DFT results

According to HISS, Al9Fe2Ba [P6/mmm] has a D(E) averaged from about 0.4 eV below to about 0.4 eV above E_F of 0.441 states/eV per atom.